DFT results

rhombohedral Bi2Se3 in R-3m, Mn on Bi's site, with the pure elements as reservoirs; rev-vdW-DF2 with HSE06 band edges (remark: not checked against measurements); formation energy for EF in the middle of the band gap 0.33 eV; most stable charge state with the Fermi level at midgap -1 e
Ti(0001) (clean surface), reacted hexafluoroacetylacetone (enol) (split into C5HF4O2 (on Ti), 2 × F (on Ti) and H (on Ti)), at a coverage of 0.84/nm²; r2SCAN on r2SCAN+rVV10 geometries (remark: other products may be lower); work function with the adsorbate present 4.27 eV